[PBEsol] α-BaZrP2O8 (C2/m), Cl substituting for O (site 2 of 3), 1 in 32: substitution energy = 4.27 eV
[HSE12s] magnesium bismuthide, thin (0001)-oriented layer, thickness of about 14 Å, with substitution of the outermost Bi by As: calculated bandgap = 0.67 eV
[HSE06] rutile vanadium dioxide(101) surface, slab thickness = 11.9 Å (remark: doubtful: it includes the strain energy of another functional's geometry): E_surf = 0.90 J/m2
[PBEsol] Sn4Pb3GeSe2Te6 (Pm): E_f = -0.32 eV atom⁻¹
[LDA] CaF2-type nickel disilicide, Co_Si defect, 1 out of 32 (remark: doubtful: it includes the strain energy of another functional's geometry): substitution energy = -0.66 eV
[r2SCAN] Cu2Co2TiSnSe8 (C2/m): N(E) within ~0.4 eV of EF = 0.311 states/eV per atom
[r2SCAN+SOC] YSc2Al6 (P6/mmm), (10-10) surface, 20.1 Å film: N(E) within ~0.2 eV of EF = 0.431 states/eV per atom
[r2SCAN] wolframite-type magnesium tungstate (P2/c), Lu_W defect, 1 out of 8: M_tot per cell = 3 Bohr magnetons, largest atomic spin magnetic moment = 0.755 Bohr magnetons